Computed values

trigonal Mg6PtIn2 (space group P31m), point defect Ag_In, 1 in 12; DFT (PBEsol); substitutional energy -0.03 eV
orthorhombic Na2LiLu3Rh3Sb3 (space group Imm2); DFT (PBEsol); atomic volume 18.0 Å^3/atom